First-principles data

According to r²SCAN with HSE06 band edges, an interstitial Ta atom in α-gallium nitride (remark: a lower state may be missing; spin-orbit coupling matters here, and is left out; less sure for a partly filled d or f shell; an unsure finite-size correction; a charge may not be stable; the host's gap may be too narrow; the guest may have taken a host atom's site) has a (5+/4+) level relative to the valence band maximum of 0.62 eV, a (5+/4+) level's depth below the conduction band minimum of 2.59 eV, a (4+/3+) level relative to the valence band maximum of 0.78 eV and a (4+/3+) level's depth below the conduction band minimum of 2.43 eV. According to DD-RSH-CAM, a substitutional Si impurity at the Sn site in rutile tin dioxide in P4₂/mnm (remark: the carriers may be the host's own; a charge may not be stable; the host's gap may be too wide) has a (2+/+) level relative to the valence band maximum of 1.13 eV and a (2+/+) level's depth below the conduction band minimum of 3.01 eV. At the r²SCAN+rVV10 with HSE06 band edges + a hydrogenic model with r²SCAN's band mass level, an interstitial Ag atom in tetragonal tin monoxide (remark: an unsure finite-size correction; a lower state may be missing; less sure for a partly filled d or f shell; this method missed its lab check) shows a (+/0) level relative to the valence band maximum of 0.26 eV and a (+/0) level's depth below the conduction band minimum of 0.01 eV. At the r²SCAN with HSE06 band edges level, a substitutional Ga impurity at the C site in 4H-silicon carbide (substitutional site 2b, coordination number 4 with Si ligands, mean bond length at the site 1.88 Å) (remark: a charge may not be stable; an unsure finite-size correction; the host's gap may be too narrow; this method missed its lab check) shows a (3+/2+) level relative to the valence band maximum of 0.12 eV and a (3+/2+) level's depth below the conduction band minimum of 3.02 eV. According to G0W0@r²SCAN + r²SCAN relaxation energies, a substitutional P impurity at the O site in alpha-quartz silica in P3₂21 (remark: an unsure finite-size correction; the host's gap may be too narrow; not converged with the cell's size; not checked against measurements) has a (3+/2+) level relative to the valence band maximum of 2.06 eV. At the DD-PBE0 on r²SCAN geometries level, interstitial Ru in amorphous La₂O₃ (average of the lowest-energy sites of the cells) (remark: not checked against measurements; a learned potential made the glass) shows a (3+/2+) level relative to the valence band maximum of 2.74 eV, a (2+/+) level relative to the valence band maximum of 3.45 eV and a (+/0) level relative to the valence band maximum of 3.61 eV. According to DD-RSH-CAM, B on Dy's site in Dy2O3 in Ia-3 (on the 8a site with 6 O neighbours at a mean 2.28 Å) (remark: a charge may not be stable; the host's gap may be too wide; 4f levels left out) has a (−/2−) level relative to the valence band maximum of 6.58 eV and a (−/2−) level's depth below the conduction band minimum of 0.16 eV. According to hybrid DFT (HSE06), a substitutional Ce impurity at the Si site in zinc-blende GeSi in F-43m (remark: less sure for a partly filled d or f shell; not converged with the cell's size; not checked against measurements) has a (+/−) level relative to the valence band maximum of 0.53 eV and a (+/−) level's depth below the conduction band minimum of 0.56 eV.